First-principles data

Mo(CH2CHCH2)Cp(CO)2 adsorbed on Mo(321) was studied in rev-vdW-DF2 (remark: this method missed its lab check on binding energies; some starts fell apart, so it may be short-lived), where its harmonic ΔG_ads at 200 °C, 10 Pa equals -4.30 eV, its harmonic ΔG_ads at 300 °C, 10 Pa equals -3.95 eV and its harmonic ΔG_ads at 400 °C, 10 Pa equals -3.61 eV.